DFT (PBEsol) predicts that V$_3$WCo$_4$Ge$_4$ [Pm] has a volume per atom of 12.6 Å³/atom.
HSE06 hybrid DFT predicts that K$_2$Sn$_4$SeS$_7$ [P1] (+3% biaxial strain in the (010) plane) has a volume per atom of 32.5 Å³/atom.
DFT (PBEsol) predicts that Mn$_2$CoPd$_9$ [P4/mmm] has a volume per atom of 14.1 Å³/atom.
r2SCAN+D3(BJ) predicts that La2S2Te [R3m] has a volume per atom of 32.0 Å³/atom.